CsKSnCl6 in F-43m, no. 216
functional: HSE06@PBE
calculated bandgap: 3.8 eV

Ti3Nb2CN4 in R3m, no. 160, -1% uniaxial strain parallel to [0001]
functional: DFT-PBE
calculated bandgap: 0.0 eV